monoclinic HfO$_2$, nitrogen incorporated on the oxygen sublattice next to calcium incorporated on the hafnium sublattice, charge -2, spin 1/2, on the O site with 4 Hf at a mean 2.20 Å, about C1 symmetry, nucleus: Ca with 6 O at 2.18 to 2.36 Å and 1 N at 2.48 Å, part of the defect, 2.48 Å from the atom with the most spin
functional: DFT-HSE06
remark: the isotropic part lacks core polarization
smallest-magnitude principal value of the ⁴³Ca hyperfine tensor: -4.89 MHz
⁴³Ca principal hyperfine constant A$_2$ (middle in magnitude): -4.93 MHz
Ca-43 hyperfine principal value with the largest modulus: -12.9 MHz

AlN (aluminum nitride), titanium incorporated on the aluminum sublattice next to calcium incorporated on the aluminum sublattice, charge -1, spin 1/2, about Cs symmetry, nucleus: Ca with 5 N at 2.18 to 2.93 Å, part of the defect, 3.11 Å from the atom with the most spin
functional: DFT-HSE06
remark: the isotropic part lacks core polarization
smallest-magnitude principal value of the ⁴³Ca hyperfine tensor: 0.21 MHz
⁴³Ca principal hyperfine constant A$_2$ (middle in magnitude): -0.23 MHz
Ca-43 hyperfine principal value with the largest modulus: 0.53 MHz

GaN (gallium nitride), calcium incorporated on the gallium sublattice next to aluminum incorporated on the gallium sublattice, charge 0, spin 1/2, about C1 symmetry, nucleus: Ca with 4 N at 2.20 to 2.26 Å, part of the defect, 2.26 Å from the atom with the most spin
functional: DFT-HSE06
remark: the isotropic part lacks core polarization
smallest-magnitude principal value of the ⁴³Ca hyperfine tensor: -5.03 MHz
⁴³Ca principal hyperfine constant A$_2$ (middle in magnitude): -5.08 MHz
Ca-43 hyperfine principal value with the largest modulus: -26.0 MHz